[HSE06 with spin-orbit coupling where it matters, at 300 K] AgMgGaSe3 in Cm: density-of-states mass of the holes in HSE06 = 1.95 mₑ
[HSE06 with spin-orbit coupling where it matters, at 300 K] tetragonal SrAl2Te4 (strontium aluminum telluride) in I422, tetragonal: density-of-states mass of the holes in HSE06 = 0.68 mₑ
[HSE06 with spin-orbit coupling where it matters, at 300 K] orthorhombic MgB4 (magnesium tetraboride) in Pnma, orthorhombic: density-of-states mass of the holes in HSE06 = 0.38 mₑ
[HSE06 with spin-orbit coupling where it matters, at 300 K] tetragonal ordered CdTe0.2S0.8 in I-4, tetragonal, carriers: holes: density-of-states mass of the holes in HSE06 = 0.97 mₑ
[HSE06 with spin-orbit coupling where it matters, at 300 K] tetragonal AgCdInS3 (silver cadmium indium sulfide) in I-42d, tetragonal, carriers: holes: density-of-states mass of the holes in HSE06 = 0.95 mₑ
[HSE06 with spin-orbit coupling where it matters, at 300 K] orthorhombic PrLuSe3 (praseodymium lutetium selenide) in Pnma, orthorhombic (remark: without spin-orbit coupling): density-of-states mass of the holes in HSE06 = 0.74 mₑ
[HSE06 with spin-orbit coupling where it matters, at 300 K] orthorhombic CuPtSbS3 in P212121, orthorhombic: density-of-states mass of the holes in HSE06 = 1.47 mₑ
[HSE06 with spin-orbit coupling where it matters, at 300 K] cubic AlN (aluminum nitride) in F-43m, cubic: density-of-states mass of the holes in HSE06 = 6.77 mₑ
[HSE06 with spin-orbit coupling where it matters, at 300 K] orthorhombic CuCdAlTe3 (copper cadmium aluminum telluride) in C2221, orthorhombic, carriers: holes: density-of-states mass of the holes in HSE06 = 0.70 mₑ
[HSE06 with spin-orbit coupling where it matters, at 300 K] orthorhombic AgZnInTe3 (silver zinc indium telluride) in C2221, orthorhombic, carriers: holes: density-of-states mass of the holes in HSE06 = 0.46 mₑ
[HSE06 with spin-orbit coupling where it matters, at 300 K] orthorhombic Ba2ZnAs2 (barium zinc arsenide) in Ibam, orthorhombic: density-of-states mass of the holes in HSE06 = 1.55 mₑ
[HSE06 with spin-orbit coupling where it matters, at 300 K] orthorhombic TlTaS3 (thallium tantalum sulfide) in Pnma, orthorhombic: density-of-states mass of the holes in HSE06 = 1.37 mₑ
[HSE06 with spin-orbit coupling where it matters, at 300 K] Mg2SnGeP4 in I-4: density-of-states mass of the holes in HSE06 = 0.63 mₑ
[HSE06 with spin-orbit coupling where it matters, at 300 K] zinc-blende Ge0.5Si0.5 in F-43m, cubic: density-of-states mass of the holes in HSE06 = 0.52 mₑ
[HSE06 with spin-orbit coupling where it matters, at 300 K] Cu2InBSe4 in I-4: density-of-states mass of the holes in HSE06 = 0.73 mₑ
[HSE06 with spin-orbit coupling where it matters, at 300 K] monoclinic Ag2HgSnSeS3 in Cm, monoclinic: density-of-states mass of the holes in HSE06 = 1.06 mₑ